Sc3ZrO (Pm-3m, cubic), (100) facet by r2SCAN+rVV10 → surface energy 1.33 J/m²
Ba6Y2Al4O15 (P2/c), (100) surface by DFT (r2SCAN) (remark: perhaps lowered by a distortion) → surface energy 1.04 J/m²
Sr8BiZr7O24 (P-1), (20-1) surface by DFT (r2SCAN) → surface energy 1.15 J/m²
Ag2MgGeS4 (I-4, tetragonal), (101) facet by r2SCAN+rVV10 (remark: may be polar) → surface energy 0.63 J/m²
LuFe4B (P6/mmm, hexagonal), (0001) facet by DFT (r2SCAN) → surface energy 2.49 J/m²
Ca16VSi7O32 (P1, triclinic), (111) facet by DFT (r2SCAN) → surface energy 0.94 J/m²
Y15MnO16(O2)8 (Cm, monoclinic), (20-1) facet by DFT (r2SCAN) → surface energy 1.05 J/m²
Hf15ZrC8N8 (P1, triclinic), (10-1) facet by DFT (r2SCAN) → surface energy 2.70 J/m²
Sc8Sb4S3 (R-3m), (01-12) surface by DFT (r2SCAN) → surface energy 0.55 J/m²
Lu7Y8WO20(O2)6 (P1), (012) surface by DFT (r2SCAN) → surface energy 0.91 J/m²
TiGe2O6 (P4_2/mnm, tetragonal), (101) facet by r2SCAN+rVV10 → surface energy 1.28 J/m²
Fe3CoB4 (Amm2, orthorhombic), (211) facet by DFT (r2SCAN) → surface energy 2.15 J/m²
Mg2ZnSeS2 (Cmc21), (100) surface by r2SCAN+rVV10 → surface energy 0.60 J/m²
Ba4VN4 (P-1), (111) surface by DFT (r2SCAN) → surface energy 0.46 J/m²
Y3MnCo8 (R3m, rhombohedral), (10-11) facet by DFT (r2SCAN) → surface energy 1.67 J/m²
TaRu2 (Pnma, orthorhombic), (010) facet by DFT (r2SCAN) → surface energy 2.95 J/m²